Within r2SCAN, Pt2LaGeSi (P4/nmm) is found to have a Re(ε) at 633 nm of -3.7 and an ε_2 at 633 nm of 12.
Within r2SCAN, Pd9TaY2 (P4/mmm) is found to have a Re(ε) at 633 nm of 13 and an ε_2 at 633 nm of 38.
Within r2SCAN, AlCu2La8 (C2/m) is found to have a Re(ε) at 633 nm of -12 and an ε_2 at 633 nm of 24.
Within r2SCAN, Ni13Tm4C4 (Cmmm) is found to have a Re(ε) at 633 nm of -0.81 and an ε_2 at 633 nm of 19.
Within r2SCAN, AlMnFe2 (P4mm) is found to have a Re(ε) at 633 nm of 0.22 and an ε_2 at 633 nm of 21.
GaZn2Ba (Amm2) was studied in r2SCAN, where its Re(ε) at 633 nm equals -0.21 and its ε_2 at 633 nm equals 19.
Within r2SCAN, Pd6AgAu2 (C2/m) is found to have a Re(ε) at 633 nm of -10 and an ε_2 at 633 nm of 17.
Within r2SCAN, Ru3NbTi2 (P4/mmm) is found to have a Re(ε) at 633 nm of 19 and an ε_2 at 633 nm of 30.
Ti3HfSb2As2 (P3m1) was studied in r2SCAN, where its Re(ε) at 633 nm equals 5.1 and its ε_2 at 633 nm equals 18.
Ga4Sc3Ge2 (P-62m) was studied in r2SCAN, where its Re(ε) at 633 nm equals -0.42 and its ε_2 at 633 nm equals 26.
Within r2SCAN, CrRuIr2 (P4/mmm) is found to have a Re(ε) at 633 nm of 7.5 and an ε_2 at 633 nm of 42.
In3Ag3Sc2 (Pmmm) was studied in r2SCAN, where its Re(ε) at 633 nm equals -3.3 and its ε_2 at 633 nm equals 11.
Mo4Hf (C2/m) was studied in r2SCAN, where its Re(ε) at 633 nm equals -3.4 and its ε_2 at 633 nm equals 28.
Within r2SCAN, AlGa2Cu2 (Pmmn) is found to have a Re(ε) at 633 nm of -8.1 and an ε_2 at 633 nm of 35.
BaLaCu2Ge2 (P-3m1) was studied in r2SCAN, where its Re(ε) at 633 nm equals -2.7 and its ε_2 at 633 nm equals 8.3.
Within r2SCAN, Y2Rh5Al2Sn (P4/mbm) is found to have a Re(ε) at 633 nm of -2.3 and an ε_2 at 633 nm of 20.
GaRh3Sr2 (R-3m) was studied in r2SCAN, where its Re(ε) at 633 nm equals -2.7 and its ε_2 at 633 nm equals 22.
Al4Ag3 (R3m) was studied in r2SCAN, where its Re(ε) at 633 nm equals -29 and its ε_2 at 633 nm equals 24.
Within r2SCAN, Sn2PdZr6 (P-62m) is found to have a Re(ε) at 633 nm of -0.35 and an ε_2 at 633 nm of 19.
Sn7Ni5 (I4mm) was studied in r2SCAN, where its Re(ε) at 633 nm equals -0.77 and its ε_2 at 633 nm equals 21.
Within r2SCAN, Al2Ir3Mg (P4/mmm) is found to have a Re(ε) at 633 nm of 2.0 and an ε_2 at 633 nm of 13.
Al7Ta8 (P42/mnm) was studied in r2SCAN, where its Re(ε) at 633 nm equals 0.46 and its ε_2 at 633 nm equals 25.
Ir4LaSi2 (P42/mnm) was studied in r2SCAN, where its Re(ε) at 633 nm equals 11 and its ε_2 at 633 nm equals 23.
Cd7Th6 (Pbam) was studied in r2SCAN, where its Re(ε) at 633 nm equals -18 and its ε_2 at 633 nm equals 28.